First-principles data

| formula | symmetry | system | functional | result |
|---|---|---|---|---|
| WS₂ | - | two-dimensional structure, bilayer, parallel stacking, S over S | rev-vdW-DF2 | electron affinity 4.08 eV |
| CoZrHfP | Pm, No. 6 | superlattice period 1 + 1 | MACE-MPA-0 (machine-learned potential) | θD from the mean sound velocity 353.3 K |
| ordered Hf₀.₂₅Ti₀.₂₅Zr₀.₅N | P6̄m2, No. 187 | superlattice period 1 + 1 | PBEsol | formation enthalpy -1.84 eV atom⁻¹ |
| WSeTe | - | two-dimensional structure, parallel bilayer, Te-on-Se stacking | LDA | calculated band gap 0.79 eV |